Calculated properties

| Compound | Space group | Case | Functional | Result |
|---|---|---|---|---|
| Mg2Cd4S4TeSe | Cm | - | PBEsol | harmonic mean of the directional hole effective masses 0.354 m_e |
| NbNiPt intermetallic | Pmmm | (1+1) SL | BLYP | E_f -0.51 eV/atom |
| Co2AgSn intermetallic | P4/mmm | - | MACE-MPA-0 (machine-learned potential) | bulk modulus K 109 GPa |
| SrCoPdGa intermetallic | Pmm2 | (1+1) SL | MACE-MPA-0 (machine-learned potential) | bulk modulus K 41 GPa |
| La2FeIrPd2Sb4 | P4mm | (1+1) SL | optB88-vdW | electronic density of states near the Fermi level (within about 0.4 eV) 0.643 states/eV per atom |
| Sc2Se3 | - | sheet, two layers, parallel, Se over Se | HSE06+D3 | a 3.859 Å; avg. NN distance r_NN 2.646 Å; distance between the outermost atomic planes 16.17 Å; centre-to-centre interlayer spacing 9.948 Å |
| Nb2Ir3Ru3 intermetallic | P-3m1 | (2+2) SL | MVS | electronic density of states near the Fermi level (within about 0.4 eV) 0.912 states/eV per atom |
| NbS2H | - | two-dimensional structure, bilayer, 0° twist, S atop H | HSE06+D3 | calculated E_g (direct) 3.007 eV; adhesion energy between the two layers 0.311 J/m^2 |